DFT results

- molybdenum phosphide in No. 187, O interstitial migration, fast-diffusion direction, almost isotropic: RPBE + harmonic transition-state theory on rescaled r2SCAN geometries and vibrations (remark: not checked against measurements) log₁₀[D(100 °C)/(m² s⁻¹)] -34.1, log₁₀[D(400 °C)/(m² s⁻¹)] -21.4, log₁₀[D(800 °C)/(m² s⁻¹)] -15.4, diffusion Ea (local Arrhenius slope, 400 °C) 2.12 eV, common logarithm of the diffusion frequency factor D₀ in m²/s at 400 °C -5.5
- titanium nitride in No. 225, P interstitial migration, at the energy minimum P displaces one N atom and sits on its lattice site: r2SCAN + harmonic transition-state theory (remark: not checked against measurements; the small cell strains the interstitial, raising its energy; the small cell strains the saddle, raising its energy; a lower path may have been missed; most of the impurity would be trapped at vacancies, so a measured diffusivity would be lower) log₁₀[D(100 °C)/(m² s⁻¹)] -31.3, log₁₀[D(400 °C)/(m² s⁻¹)] -20.3, log₁₀[D(800 °C)/(m² s⁻¹)] -15.3, diffusion Ea (local Arrhenius slope, 400 °C) 1.82 eV, common logarithm of the diffusion frequency factor D₀ in m²/s at 400 °C -6.7
- Al3Ni2 in No. 164, Ar interstitial migration, fast-diffusion direction, parallel to the (001) plane: RPBE + harmonic transition-state theory on rescaled r2SCAN geometries and vibrations (remark: not checked against measurements; one saddle of the network is mostly a move of host atoms, with an assumed prefactor; most of the impurity would be trapped at vacancies, so a measured diffusivity would be lower; reaching this path from the most stable site may cost more) log₁₀[D(100 °C)/(m² s⁻¹)] -20.5, log₁₀[D(400 °C)/(m² s⁻¹)] -14.4, log₁₀[D(800 °C)/(m² s⁻¹)] -11.6, diffusion Ea (local Arrhenius slope, 400 °C) 1.00 eV, common logarithm of the diffusion frequency factor D₀ in m²/s at 400 °C -6.9
- Re in P63/mmc, N migration by the interstitial mechanism, in the slowest direction, within the (001) plane: r2SCAN + harmonic transition-state theory (remark: this method missed its lab check on diffusivities) log₁₀[D(100 °C)/(m² s⁻¹)] -32.1, log₁₀[D(400 °C)/(m² s⁻¹)] -20.2, log₁₀[D(800 °C)/(m² s⁻¹)] -14.7, diffusion Ea (local Arrhenius slope, 400 °C) 1.98 eV, common logarithm of the diffusion frequency factor D₀ in m²/s at 400 °C -5.4
- molybdenum monocarbide in No. 187, F interstitial migration, fluorine substitutes for and ejects a lattice carbon atom during migration, along [001], where diffusion is fastest: r2SCAN+rVV10 + harmonic transition-state theory on rescaled r2SCAN geometries and vibrations (remark: not checked against measurements; most of the impurity would be trapped at vacancies, so a measured diffusivity would be lower) log₁₀[D(100 °C)/(m² s⁻¹)] -42.2, log₁₀[D(400 °C)/(m² s⁻¹)] -26.2, log₁₀[D(800 °C)/(m² s⁻¹)] -18.8, diffusion Ea (local Arrhenius slope, 400 °C) 2.64 eV, common logarithm of the diffusion frequency factor D₀ in m²/s at 400 °C -6.4